Cu4Ni2SiGeO10 in Cm / DFT (PBEsol) / density of electronic states g(E) within roughly 0.4 eV on either side of the Fermi level: 0.317 states/eV per atom / spin polarization near the Fermi level: -10.84 % / highest spin moment of any atom: 1.537 Bohr magnetons